1. Lu2NiZn in Amm2: r2SCAN+rVV10 ΔH_f -0.4 eV atom⁻¹
2. B4PSb3 in R3m: rMS-RPBEl (remark: doubtful: it includes the strain energy of another functional's geometry) ΔH_f 0.3 eV atom⁻¹
3. IrV2Ti in F-43m: PBEsol ΔH_f -0.5 eV atom⁻¹
4. CdAg2GeTe2Se2 in C2: r2SCAN+SOC (remark: doubtful: it includes the strain energy of another functional's geometry) ΔH_f -0.3 eV atom⁻¹
5. ordered Na1.75Li0.25Te in P-43m: PBEsol ΔH_f -0.9 eV atom⁻¹
6. LiBeP in P63/mmc: PBEsol ΔH_f -0.5 eV atom⁻¹
7. AgAl2BaSi in I4mm: PET-OMAD-S (machine-learned potential) ΔH_f -0.4 eV atom⁻¹
8. AlIn3Ge2S2 in C2: HSE06 ΔH_f -0.3 eV atom⁻¹